According to r²SCAN+rVV10//rev-vdW-DF2, HCO adsorbed on ethylbenzene-precovered Mo(110) (1.7 PhEt/nm²) (1.75 nm² cell, PhEt: ethylbenzene) (remark: the same calculation in rev-vdW-DF2 missed its lab check on clean surfaces; the search may have missed a lower arrangement of the layer) has a formation energy w.r.t. CH4(g) + H2O(g) + H2(g) of 0.21 eV.
At the RPBE//rev-vdW-DF2 level, adsorbed CCHCHC(C)CHC on Rh(211) (remark: the same calculation in rev-vdW-DF2 missed its lab check) shows an E_form using CH4 gas and H2 gas as references of 9.53 eV.
At the optB88-vdW//rev-vdW-DF2 level, CH3CHI adsorbed on Ru(0001) (remark: the same calculation in rev-vdW-DF2 missed its lab check) shows a formation energy w.r.t. CH4(g) + HI(g) + H2(g) of 2.00 eV.
According to DFT-HSE06, vacant N site near the junction of Si4O5N2 with the (001) surface of Si (0.4 Å into the amorphous Si4O5N2 from interface 1, at a site bonded to 3 Si, Fermi level at the VBM of Si, against N2 molecules) (remark: one site in one model; the defect moves or rebonds away from this site; not checked against measurements) has an E_form(q = +1) of 2.87 eV.